First-principles data

When NbPd<sub>3</sub> (001) [I4/mmm]/PtGe (001) [Pnma] is calculated with r2SCAN+rVV10, the W<sub>sep</sub> is 3.36 J/m^2, the minimum atom–atom distance between film and substrate is 2.31 angstrom and the contact potential V<sub>c</sub> is 0.0134 eV.